DFT results

| Crystal | Space group | System | Method | Near-Fermi-level density of states (DOS, window half-width ≈ 0.4 eV) [states/eV per atom] |
|---|---|---|---|---|
| ZrNbAlC | P-3m1 | Sn on the Al site (SnAl), on 1 of 8 sublattice sites | LDA | 0.384 |